Calculated properties

compound; system; functional; remark; activation energy for molecular desorption from the Arrhenius equation at 250 °C [eV]; log10 of the frequency factor for molecular desorption in s⁻¹ at 250 °C; log10 of the molecular desorption rate constant in s⁻¹ at 150 °C; log10 of the molecular desorption rate constant in s⁻¹ at 250 °C
pristine Ru(0001); "tetrakis(dimethylamido)hafnium adsorbed on a full inhibitor layer of 2,2,6,6-tetramethyl-3,5-heptanedione (enol) (bound by Hthd → C11H19O2* + ½ H2; 1.9 per nm²), less one molecule per cell,, cell footprint 1.57 nm²"; transition-state theory on r2SCAN+rVV10; "not checked against measurements; with estimated vibrations"; 1.27; 23.6; 8.4; 11.4